Simulation summary

diamond cubic Si [Fd-3m], interstitial Re, in its lowest form at each charge
functional: HSE
formation energy relative to the unstrained crystal at -1.5% hydrostatic volume strain, charge +1, Fermi energy at the valence band edge: 19 meV
formation energy relative to the unstrained crystal at +1.5% hydrostatic volume strain, charge +1, Fermi energy at the valence band edge: -15 meV
formation energy at -2% (001) biaxial strain relative to the unstrained crystal, charge state +1, Fermi level at the valence band maximum: 132 meV
formation energy at +2% (001) biaxial strain relative to the unstrained crystal, charge state +1, Fermi level at the valence band maximum: 149 meV
strain-induced shift in formation energy for charge state q = +1 with E$_{F}$ at the valence band maximum, uniaxial stress along [110], ε = -1%: 80 meV
strain-induced shift in formation energy for charge state q = +1 with E$_{F}$ at the valence band maximum, uniaxial stress along [110], ε = +1%: 32 meV